Simulation summary

Task: estimate the DFT (r2SCAN) result for the Ga<sub>Si</sub> defect in alpha-Si<sub>3</sub>N<sub>4</sub> (P31c) (6c Wyckoff site, 4 N neighbors, mean distance 1.73 Å).
Answer: unpaired-electron count n<sub>unp</sub> at a net charge of 0 1 and unpaired-electron count n<sub>unp</sub> at a net charge of -1 0.0

Q: What does DFT (r2SCAN) give for the P<sub>i</sub> defect in zinc blende SiC (remark: the spin is unsure; a lower state may be missing)?
A: The unpaired-electron count n<sub>unp</sub> at a net charge of +2 is 1, the unpaired-electron count n<sub>unp</sub> at a net charge of 0 is 1, the P local moment for q = +2 (PAW sphere) is -0.01 μ_B and the P local moment for q = 0 (PAW sphere) is 0.00 μ_B.

Task: estimate the DFT (r2SCAN) result for the Cl<sub>O</sub> defect in rutile TiO<sub>2</sub>.
Answer: unpaired-electron count n<sub>unp</sub> at a net charge of +1 0.0 and unpaired-electron count n<sub>unp</sub> at a net charge of 0 1

Q: What does DFT (r2SCAN) give for a vanadium-for-Al substitution in wurtzite AlN?
A: The unpaired-electron count n<sub>unp</sub> at a net charge of +2 is 0.0, the unpaired-electron count n<sub>unp</sub> at a net charge of +1 is 1, the unpaired-electron count n<sub>unp</sub> at a net charge of 0 is 2, the unpaired-electron count n<sub>unp</sub> at a net charge of -1 is 3, the V local moment for q = +1 (PAW sphere) is 0.96 μ_B and the V local moment for q = 0 (PAW sphere) is 1.80 μ_B.